Calculated properties

crystal & space group & functional & remark & direction-averaged hole mass m_h (harmonic mean) [m_e] \\
\hline
PbHfSrBaO₆ & No. 25 & r2SCAN meta-GGA & doubtful & 1.303 \\